First-principles data

* EtCp adsorbed on Rh(211): rev-vdW-DF2 d(C_ads–Rh_surf), shortest 2.17 Å, longest C-C bond length in the adsorbate 1.52 Å
* H at an interstitial site in low-density amorphous InGaZnO4, ρ = 5.53 g cm⁻³, charge -1, H coordinated by 2 Zn (1.61 Å, 1.71 Å), nearest-neighbour O of H at 2.34 Å: r²SCAN (remark: a learned potential made the glass; this method's wavenumbers just missed their lab check) maximum harmonic vibrational wavenumber of H 1746 cm^-1, q_Bader(H) -0.41 e